First-principles data

RPBE gives Mg4SnSiO8 (F-43m) (remark: doubtful) a m_h* (harmonic average over directions) of 3.578 m₀.
PBE+rVV10L predicts that monoclinic SnGeSi14 (Cm) (remark: doubtful: the gap is so narrow that the bands may be inverted) has a m_h* (harmonic average over directions) of 0.221 m₀.